First-principles data

Task: estimate the r²SCAN result for a Zn atom (bonded to 5 O; 2.52 Å from the defect) at two interstitial H from a split H2 (charge 0; as one H on metal and a hydroxyl; the metals nearest to either H are Zn at 1.7 Å, In at 2.1 Å, Zn at 2.5 Å, Zn at 2.5 Å and In at 2.7 Å) in a-InGaZnO4 (cooling rate 270 K/ps) (remark: such values missed their lab check; a learned potential made the glass).
Answer: quadrupole coupling C_Q of ⁶⁷Zn 22.8 MHz and field-gradient asymmetry η 0.78

Task: estimate the RPBE on rescaled r²SCAN geometries result for S at an interstitial site (S_i) in tantalum nitride in P-62m (S kicks out one N and occupies its site, S2 partial pressure of 1 bar, neglecting compound formation) (remark: not checked against measurements; the small cell strains the interstitial, raising its energy).
Answer: log10 of the solubility in S atoms per host atom (100 °C) -58.8, log10 of the solubility in S atoms per host atom (400 °C) -34.8 and log10 of the solubility in S atoms per host atom (800 °C) -23.6

Q: What does GGA-PBEsol give for a single W adatom on Cu(100) with Co in a quarter of its top layer (remark: the same calculation in r2SCAN+rVV10 missed its lab check on metal adatoms; a lower site may have been missed; the adatom is metastable, as it's lower once it enters or rearranges the surface; functionals disagree on its spin; the added element's arrangement is assumed)?
A: The adsorption energy from the free atom (negative if bound) is -5.696 eV.

Q: What does r²SCAN ΔSCF on r²SCAN+rVV10 geometries give for an O atom (bonded to C and Ti, and to Hf of the surface; one of 3 alike) of intact adsorbed Ti(OMe)4 on hydroxylated m-HfO2(-111) slab with 2.3 singly coordinated and 2.3 bridge-bonded OH groups per nm² of surface (coverage 0.76 × 10¹⁴ cm⁻²) (remark: not checked against measurements; a bond of the surface opens)?
A: The core-level O 1s binding-energy shift (relative to O bonded to C and Ti in gaseous Ti(OMe)4) is 0.49 eV, the initial-state part of the O 1s shift (relative to O bonded to C and Ti in gaseous Ti(OMe)4) is 1.68 eV and the final-state (screening) part of the O 1s shift (relative to O bonded to C and Ti in gaseous Ti(OMe)4) is -1.19 eV.

Task: estimate the PBE0-D3(BJ)/SMD//B3LYP-D4 with no outer waters result for the binding of CH2N5⁻ to [Pb(CH2N5)(H2O)4]⁺ in water to form [Pb(CH2N5)2(H2O)3] and H2O (ligand, in any protonation state: 5-aminotetrazolate) (remark: the same calculation in ωB97M-V/SMD missed its lab check; the method's mean absolute error on like measurements is 10.0 log units).
Answer: log10 of the binding constant at 25 °C 2.4

Q: What does RPBE ΔSCF on r²SCAN+rVV10 geometries give for a surface Ti atom (bonded to H and 5 N; 0.1 Å below the adsorbate-free surface's top heavy atom; one of 2 alike) beside intact adsorbed SiH3Cl on bare TiN(100) surface (coverage 0.86 × 10¹⁴ cm⁻²) (remark: its lab check passed, but had no case like this; at best metastable, as a reacted form is lower)?
A: The core-level Ti 2p3/2 binding-energy shift (relative to the substrate's own line) is -0.02 eV.

Task: estimate the ωB97M-V/SMD//B3LYP-D4 result for the oxidation of the Si–Ge linkage in the SiGe model compound Si(OH)3–Ge(GeH3)3 with AcOOH in H2O (3 additional explicit water molecules, 1 M etchant, stepwise oxidation) (remark: this method missed its lab check).
Answer: Gibbs energy of the reactant complex relative to the separated reactants (25 °C) 12.6 kJ/mol, Gibbs energy of the first transition state relative to the separated reactants (Si-O forms and H transfer, 25 °C) 68.2 kJ/mol, Gibbs energy of the first intermediate relative to the separated reactants (adduct, 25 °C) 64.8 kJ/mol, Gibbs energy of the second intermediate relative to the separated reactants (adduct, 25 °C) 37.6 kJ/mol, Gibbs energy of the third transition state relative to the separated reactants (Ge-O forms, Si-Ge breaks, O-O breaks and H transfer, 25 °C) 68.4 kJ/mol and Gibbs energy of the product complex relative to the separated reactants (25 °C) -453.7 kJ/mol

Task: estimate the r²SCAN+rVV10 result for the etch reaction AlF3(s) + 2 CF3COOH(g) → AlF(CF3COO)2(g) + 2 HF(g) of bulk AlF3 in R-3c.
Answer: overall reaction energy per atom removed 3.34 eV

Q: What does LAK on r²SCAN geometries give for an O atom (bonded to 2 In and 1 Zn; to 3 In and 1 Zn without the defect; 3.02 Å from the defect) at interstitial H (charge +1; as a hydroxyl; nearest metals Zn at 2.2 Å, In at 2.5 Å, Zn at 2.5 Å, In at 2.5 Å and In at 2.6 Å) in amorphous In-Ga-Zn oxide (In:Ga:Zn = 5:1:6) (remark: such values missed their lab check; a learned potential made the glass)?
A: The quadrupole coupling C_Q of ¹⁷O is 2.96 MHz.

Q: What does r²SCAN give for an O atom (bonded to 2 Ga and 1 Zn; 3.51 Å from the defect) at interstitial H (charge -1; as a hydroxyl; nearest metals Ga at 2.5 Å, Ga at 2.5 Å, Ga at 2.6 Å, Ga at 3.0 Å and Ga at 3.1 Å) in a-GaZnO (Ga:Zn = 2:1) (remark: not checked against measurements; a learned potential made the glass; metals trap two of the electrons; includes a lasting rearrangement of the glass; without the cell's charged background, about 0.2 eV higher per unit of positive charge; with the core hole its sign may differ)?
A: The initial-state O 1s binding-energy shift (relative to its element's mean in the defect-free film) is -0.06 eV and the initial-state O 1s binding-energy shift (relative to the same atom without the defect) is 0.19 eV.

Task: estimate the CCSD(T)//ωB97X-D3(BJ) result for the gas-phase dissociative electron attachment e⁻ + Y(OH)(OEt)2 → Y(OH)(OEt) + OEt⁻ (remark: not checked against measurements).
Answer: thermochemical threshold energy at 0 K 3.18 eV

Q: What does r²SCAN give for an ordered alloy with Ca on 1 of 16 W sites in tungsten in Im-3m (charge-neutral W15Ca cell with Pm-3m symmetry, uniaxial tensile loading along [100], all other stress components relaxed to zero)?
A: The volume change (at 15% tensile strain) is 5.4 % and the volume change (at 17.5% tensile strain) is 5.8 %.

Task: estimate the r²SCAN result for interstitial H near the SiO2/Ge(001) interface (7.2 Å into Ge from interface 2, 2 Ge bonds at q = +1, 1 Ge bonds at q = -1) (remark: one site in one model; a metastable level in HSE06; the same calculation in HSE06 missed its lab check).
Answer: transition level above valence band of Ge (+1/0) 0.23 eV and transition level above valence band of Ge (0/-1) 0.16 eV

Q: What does HSE give for C_O + H near the interface of amorphous Al2O3 on amorphous InGaZnO4 (distance from interface 1 into the amorphous InGaZnO4: 1.2 Å) (remark: one site in one model; a metastable level; the glass itself may hold the carrier; the passivant doesn't stay bonded at the defect; includes a wider rearrangement of the stack; an unsure charge correction; its depth differs with its charge; this method missed its lab check)?
A: The transition level above valence band of amorphous InGaZnO4 (+6/+5) is 0.85 eV.

Q: What does HSE give for oxygen vacancy near the a-La2O3/a-HfO2 interface (0.4 Å deep in the a-HfO2 layer measured from interface 2, bonded to 3 Hf and 1 La) (remark: one site in one model)?
A: The net spin moment (charge state -2) is 0.00 μB and the shortest distance across the vacancy, Hf-Hf (charge state -2) is 3.27 Å.

Task: estimate the RPBE ΔSCF on r²SCAN+rVV10 geometries result for a C atom (in a molecule with no bond to the surface; bonded to 3 H and C; one of 4 alike) of intact adsorbed SiH3(NiPr2) on bare Ir(111) (coverage 0.98 per nm²) (remark: not checked against measurements; at best metastable, as a reacted form is lower).
Answer: core-level C 1s binding-energy shift (relative to C bonded to 3 H and C in gaseous SiH3(NiPr2), after adding the adsorbate-free surface's work function) -1.33 eV

Task: estimate the r²SCAN result for H_O (one H on an O site) in amorphous In-Al-Zn oxide with In:Al:Zn = 3:1:2 (remark: a learned potential made the glass; not checked against measurements; in r2SCAN it would probably ionise first at some sites).
Answer: standard deviation over sites of the lowest single-hop barrier (charge +1, H moves among the metals) 0.57 eV and standard deviation over sites of the lowest single-hop barrier (charge +1, from H on metal to a hydroxyl) 0.38 eV

Task: estimate the r²SCAN result for Au on In's site in bixbyite In2O3 in Ia-3 (on the In site with 6 O neighbours at a mean 2.18 Å, net spin 0 μB at charge +2 and 1 μB at charge +1) (remark: one charge is never the lowest (negative U); such values missed their lab check).
Answer: relaxation energy (charge +2, from the geometry of charge +1) 1.06 eV, Huang Rhys factor (charge +2, from the geometry of charge +1) 21, effective phonon energy (charge +2, along the +2/+1 configuration coordinate) 46 meV and effective phonon energy (charge +1, along the +2/+1 configuration coordinate) 35 meV

Q: What does r²SCAN give for interstitial In diffusion in molybdenum disilicide in I4/mmm?
A: The Bader charge of In (at the transition state) is -0.59 e, the magnetic moment of In (at the transition state) is 0 μB, the relaxation volume (at the transition state) is 32.0 Å³, the shortest In-Si distance (at the transition state) is 2.34 Å and the shortest In-Mo distance (at the transition state) is 2.62 Å.

Q: What does r²SCAN give for an O atom (bonded to 1 In and 4 Zn; to 1 In and 3 Zn without the defect; 2.82 Å from the defect) at an O vacancy (charge 0; the missing O was bonded to 1 Ga and 3 Zn; nearest metals Zn at 1.2 Å, Ga at 1.4 Å, Zn at 3.0 Å, Zn at 3.2 Å and Ga at 3.2 Å) in a-InGaZnO (In:Ga:Zn = 1:3:2) (remark: such values missed their lab check; a learned potential made the glass; includes a lasting rearrangement of the glass)?
A: The quadrupole coupling C_Q of ¹⁷O is 2.56 MHz and the field-gradient asymmetry η is 0.44.

Task: estimate the HSE06 on r²SCAN geometries result for an O atom (bonded to 1 Ga and 3 Zn; 3.34 Å from the defect) at interstitial H (charge -1; as a hydroxyl; nearest metals Zn at 2.5 Å, Zn at 2.5 Å, Zn at 2.8 Å, Zn at 2.9 Å and Ga at 3.0 Å) in amorphous Ga-Zn oxide (Ga:Zn = 1:5) (remark: such values missed their lab check; a learned potential made the glass; metals trap two of the electrons, and in HSE06 such forms are almost never as stable as charge +1; includes a lasting rearrangement of the glass).
Answer: quadrupole coupling C_Q of ¹⁷O 3.55 MHz

Task: estimate the HSE06-D3(BJ)//r²SCAN+rVV10 with a CCSD(T) cluster correction result for the etch step (*Si)GeF3 + HF(g) → *SiH + GeF4(g) (HF breaking the last Ge-Si back bond; once the site has reacted with 2 HF) on Si0.5Ge0.5(100)-2×1 with one H saturating the dangling bond of each dimer atom (reaction site: Ge, initial bonds to F: 1.73, 1.75 and 1.75 Å, to Si: 2.39 Å, bond broken: 2.39 Å, cell area: 1.22 nm²) (remark: not checked against measurements; may include the relief of strain in an etched pit; one random arrangement of the alloy).
Answer: reaction energy (from the separated reactants to the separated products) 0.11 eV, reaction energy (from the separated reactants to the adsorbed products, before desorption) -0.22 eV and desorption energy of the gaseous product 0.32 eV

Task: estimate the rev-vdW-DF2 result for decomposition of adsorbed RuH2(PF3) to adsorbed RuH2 and adsorbed PF3 on Al/Ru-terminated RuAl(110) (remark: this method puts whole depositions too far uphill; a ligand is bound by another atom than usual).
Answer: reaction energy (each species adsorbed separately) -0.08 eV

Task: estimate the r²SCAN result for an O atom (bonded to 4 Zn; 3.36 Å from the defect) at an O vacancy (charge 0; the missing O was bonded to 4 Zn; nearest metals Zn at 1.6 Å, Zn at 1.7 Å, Zn at 1.8 Å, Zn at 2.0 Å and Zn at 3.4 Å) in a-InZnO (In:Zn = 1:5) (remark: not checked against measurements; a learned potential made the glass; with the core hole its sign may differ).
Answer: initial-state O 1s binding-energy shift (relative to its element's mean in the defect-free film) -0.02 eV and initial-state O 1s binding-energy shift (relative to the same atom without the defect) 0.01 eV

Q: What does PBE0-D3(BJ)/SMD//B3LYP-D4 give for the aqueous-phase oxidation of GeH2(SiH3)-SiH3 (a model cluster for SiGe) with H2O2 at the Ge-Si bond (4 additional explicit water molecules, 1 M etchant, stepwise oxidation) (remark: this method missed its lab check; the change with temperature is unreliable; ωB97M-V's barriers for Ge and SiGe are far above those from measured etch rates)?
A: The log10 of the Eyring rate per bond in s⁻¹ (80 °C, 1 mol/L of etchant) is -4.5.

Q: What does DD-PBE0 on HSE06 geometries give for Ga on Si's site next to Sn on Si's site in α-quartz SiO2 in P3221 (charge 0, spin 1/2, about C1 symmetry, nucleus: Si with 4 O at 1.60 to 1.62 Å, 4.68 Å from the atom with the most spin)?
A: The net spin on the atom (in its Voronoi cell) is 0.000 electrons.

Task: estimate the LC-ωPBE-D3(BJ)/SMD//B3LYP-D4 result for the aqueous cleavage of the Si-C bond of SiF3-CH2OH (a cluster model of a low-k film, as made or after a plasma) by water (associative route in pure H₂O, 3 explicit waters in addition to the reactants) (remark: this method missed its lab check).
Answer: Gibbs energy of the reactant complex relative to the separated reactants (25 °C) 18.5 kJ/mol, Gibbs energy of the first transition state relative to the separated reactants (Si-O forms and H transfer, 25 °C) 51.3 kJ/mol, Gibbs energy of the intermediate relative to the separated reactants (adduct, 25 °C) 6.3 kJ/mol, Gibbs energy of the second transition state relative to the separated reactants (Si-O forms, Si-C breaks and H transfer, 25 °C) 128.4 kJ/mol and Gibbs energy of the product complex relative to the separated reactants (25 °C) -90.9 kJ/mol

Q: What does DD-r²SCAN give for the Nb–H complex (Nb_Zr–H_i) in baddeleyite (zirconia) (most favourable atomic arrangement for each defect charge) (remark: not checked against measurements)?
A: The transition level above valence band (+1/0) is 4.04 eV, the pressure coefficient of the transition level's height above the valence band (+1/0) is 0 meV/GPa and the pressure coefficient of the transition level's depth below the conduction band (+1/0) is 2 meV/GPa.

Task: estimate the PBEsol at r²SCAN's lattice result for the F–Sc complex (F_C–Sc_Si) in 4H-silicon carbide (4H polytype, charge -1, C1 symmetry, atom: the defect's F, with 1 Si and 1 Sc as neighbours).
Answer: single-atom (Einstein) wavenumber (stiffest axis, with all other atoms held) 672 cm-1

Task: estimate the LAK on r²SCAN geometries result for an O atom (bonded to 2 In and 1 Ga; to 3 In and 1 Ga without the defect; 2.89 Å from the defect) at interstitial H (charge +1; as a hydroxyl; nearest metals Ga at 2.4 Å, In at 2.5 Å, In at 2.8 Å, In at 2.9 Å and In at 3.0 Å) in a-InGaZnO (In:Ga:Zn = 3:2:1) (remark: such values missed their lab check; a learned potential made the glass).
Answer: quadrupole coupling C_Q of ¹⁷O 4.25 MHz

Q: What does r²SCAN+rVV10 give for a single Nb atom adsorbed on Zr(0001) (remark: this method missed its lab check on barriers; probably depends on the cell's size; the slab's magnetism may be an artefact)?
A: The barrier for exchange with a surface atom is 0.850 eV.

Task: estimate the rev-vdW-DF2 result for an ordered monolayer of the thiol C12H23F3S (R-SH → RS* + H*, R = 12,12,12-trifluorododecyl, H* on a surface anion) on bare rutile TiO2(110) (2.61 molecules per nm², 1 per cell) (remark: not checked against measurements; sensitive to the slab's thickness).
Answer: reaction energy per molecule (from the uncoated surface and the gas, negative if favourable) -1.85 eV and reaction energy per area (from the uncoated surface and the gas, negative if favourable) -4.8 eV/nm²